Calculated properties

Formula; System; Theory; Remark; Weakest principal silicon-29 hyperfine coupling [MHz]; ²⁹Si A-tensor principal component of second-largest magnitude [MHz]; ²⁹Si A-tensor eigenvalue of greatest magnitude [MHz]
4H-SiC; Ag at an interstitial site (Ag_i), 4H polytype, charge 0, spin 1/2, about Cs symmetry, nucleus: Si with 3 C at 1.79 to 1.96 Å, 1 Ag at 2.15 Å and 3 Si at 2.44 to 2.55 Å, with the most spin; DFT-HSE06; "this charge is never the stable one; the isotropic part lacks core polarization"; -351; -351; -489
β-Si3N4; Si–Mg defect pair (Si_N–Mg_Si), charge 0, spin 1/2, on the N site with 3 Si at a mean 1.73 Å, about Cs symmetry, nucleus: Si with 3 N at 1.87 to 1.99 Å, part of the defect, 4.6 Å from the atom with the most spin; DFT-HSE06; the isotropic part lacks core polarization; 0.06; -0.35; -0.48